AgCrSe₂ in R3m, (112̄0) slab, 7.5 Å slab by DFT (PBEsol) (remark: doubtful: it includes the strain energy of another functional's geometry) → surface energy 0.62 J/m²
C54-TiSi₂, (001) slab, 8.6 Å slab by DFT (PBE) → surface energy 1.91 J/m²
SiO₂ in I4₁/amd, (100) slab, 3.5 Å slab by DFT (r2SCAN) → surface energy 1.05 J/m² [measured: SiO2 (phase not stated): mean surface energy = 0.287 J/m² (surface free energy in vacuo)]
PdPtSn8 in C222, (100) surface, 6.4 Å film by DFT (PBE) (remark: doubtful: it includes the strain energy of another functional's geometry) → surface energy 0.49 J/m²